Formula  Symmetry  System  Theory  Remark  Computed bandgap [eV]  experimental value
ordered LiTaSe0.5S1.5  #156  -  DD-r2SCANH  -  1.16  -
RbAlS2  #71  -  HSE06  -  4.04  -
Cu2GaAlSe4  Aem2  -  EV93  -  0.15  CuAl0.5Ga0.5Se2 (alloy): band gap = 2.21 eV (single crystal, 10 K, from A exciton series, wavelength-modulated reflectivity)
orthorhombic MnAl6  -  +1.2% shear, axes [001] and [100]  HISS  -  0.00  unstrained MnAl6 (Cmcm): band gap = 0 eV (metallic, no gap)
InSe  P63mc  -  HSE06+D3(BJ)  -  1.17  InSe (phase not stated): band gap = 1.3 eV (298 K, direct, bulk)
Sc3Ga2Al2N7  #160  lattice fixed to that of Sc3In2Al2N7  r2SCAN  -  1.18  -
WSiO4  #25  Pmm2 ordering, 40% unlike pairs  vdW-DF  -  0.00  -
ordered In0.75Al0.25P0.75As0.25  #156  biaxially strained by -2.25% in the (0001) plane, cell otherwise fixed  HSE06  -  1.51  -
SrAu4Sb4  #87  -  HSEsol  -  0.00  -
Ta2WN3  P3  -4.5% biaxial strain in the (0001) plane  vdW-DF-cx  -  0.00  -
Hf2SnO  Fdd2  at 6 GPa  HSE06  -  0.00  -
Zn2AgS4  #227  -  HSE06  -  0.00  -
ordered Cd0.5Hg0.5Se0.5Te0.5  #129  -  HSE12s  -  0.00  -
HfZrTiNi4As3P  #6  (001) plane strained biaxially by +1%  PBEsol  -  0.00  -
Ti3AlN  #221  (111) plane strained biaxially by -1.5%  PBEsol  -  0.00  -
InAl3BN5  #8  -  PBEsol  -  2.15  -
RbCaLuF6  #174  -  HSE06  -  9.47  -
LaYSiN2O2  #156  -  LDA  -  1.03  -
Ni10HgAu  #12  +6.75% shear, axes [010] and [100]  HSE12s  -  0.00  -
Cs2PbCrCl6  #225  nonmagnetic calculation  LDA  -  0.00  -
FeCo3Pt  #11  under 8 GPa  r2SCAN  -  0.00  -
ordered MoS0.5Se1.5  #8  under 1.5 GPa  rev-vdW-DF2  -  0.00  -
Rb2CdPbTe4  #125  -  sX-LDA  -  0.31  -
VRhTe  #216  -  WC  -  0.00  -
KO (potassium peroxide)  #64  -0.75% axial strain in the [100] direction  B1WC  -  3.88  -
Ca2TiSe4  #65  -  HSEsol  -  1.15  -
AlScPt2Ga2  #164  -  HSE06  -  0.00  -
CaPS3  #148  [1-100] axis strained by +4.5%, remaining dimensions unchanged  MS0  -  3.42  -
Cu2ZnSiO2Se2  #42  under 8 GPa  HSE06  doubtful  0.26  -
ordered SnZrSe3.5Te0.5  #6  -  vdW-DF  -  0.00  -
YHf2Co3  #123  -  PBEsol  -  0.00  -
CH7N7O4  #7  biaxially strained by -3% in the (001) plane, cell otherwise fixed  vdW-DF2  -  1.90  -